compound  symmetry  case  theory  result
orthorhombic ordered SnSe₁.₅S₀.₅  No. 31  -  r2SCAN+rVV10  exfoliation energy 16.6 meV/Å²; exfoliation energy 68 meV/atom; layer step in vacuum level 0.13 eV
trigonal Ge1 O6 Sr1 Te1  No. 149  N dopant on an O site  r2SCAN with HSE06 band edges  zero phonon line (hole capture at charge -1) 3.14 eV; relaxation energy (hole capture at charge -1) 1.21 eV; mean phonon energy (hole capture at charge -1) 60 meV; lower bound on the Huang Rhys factor (hole capture at charge -1) 20.2; classical barrier to nonradiative capture (hole capture at charge -1) 0.77 eV; emission peak if radiative (hole capture at charge -1) 1.93 eV
tetragonal Ca1 Mn1 Sn1 (101)  No. 129  terminated by Ca over Mn  r²SCAN  surface energy 0.9 J/m2
vysotskite (PdS)  -  As dopant on a S site  r2SCAN with HSE06 band edges  transition level above valence band (+1/0) 0.74 eV; transition level below conduction band (+1/0) 0.11 eV; transition level above valence band (0/-1) 0.85 eV; transition level below conduction band (0/-1) 0.01 eV